First-principles data

Q: What does r2SCAN+rVV10 give for the (111) face of BaCuSb2 (Cmcm, orthorhombic)?
A: The surface energy σ is 0.60 J m-2.

Task: estimate the r²SCAN result for Rh6CuGa5 (Cmmm, orthorhombic).
Answer: magnetization M 0.00 μ_B/atom

Task: estimate the the study of a defect in HSE06 (with r2SCAN's lattice and size correction) result for an In atom occupying a Sr lattice site (In(Sr)) in Sr5W3O14 (Aea2, orthorhombic).
Answer: EC − ED (HSE06) 0.68 eV and HSE06 depth of the defect's deepest level from the nearer band edge 0.68 eV

Q: What does r²SCAN give for W3MnB4 (Pmm2)?
A: The shear modulus is 208 GPa and the Young's modulus is 512 GPa.

Q: What does derived from a search for surface states (r2SCAN) give for barium zincate (P3_121, trigonal) (remark: may differ on a face or cut of like energy)?
A: The surface band gap as a percentage of the bulk gap at the semi-local level is 81 %.

Q: What does HSE06 give for V3MoO6 (R3, rhombohedral)?
A: The computed electronic band gap is 1.54 eV.

Q: What does G0W0@r2SCAN give for Be2PbGeP4 (I-4, tetragonal) (start: r²SCAN)?
A: The minimum direct gap from r²SCAN-based G₀W₀ is 1.39 eV and the G₀W₀/r²SCAN gap difference Eg(direct) − Eg(fundamental) is 0.50 eV.

Task: estimate the HSE06 result for InAsO3 (Pnma, orthorhombic).
Answer: average volume per atom 12.5 A^3/atom